Co [P6_3/mmc], step along [0001] on the (10-10) surface, unreconstructed, terrace ending in a close pair of planes, one layer high, from the vicinal (2-1-10) surface with terraces 3.7 Å wide, lowest-energy edge termination in PBEsol, whose least coordinated atom is Co with 7 neighbours by LDA on rescaled PBEsol geometries (remark: the same calculation in r2SCAN+rVV10 missed its lab check) → step energy per repeat unit along the edge 713 meV, step energy per unit length 182.0 meV/Å
MoSi2, step along [1-10] on the (110) surface, C11b structure, unreconstructed, one layer high, from the vicinal (3 3 -2) surface with terraces 11.7 Å wide, second lowest-energy edge termination in PBEsol at midway chemical potentials, whose least coordinated atom is Si with 5 neighbours, stoichiometric by LDA on rescaled PBEsol geometries (remark: the same calculation in r2SCAN+rVV10 missed its lab check) → step energy per repeat unit along the edge 774 meV, step energy per unit length 172.1 meV/Å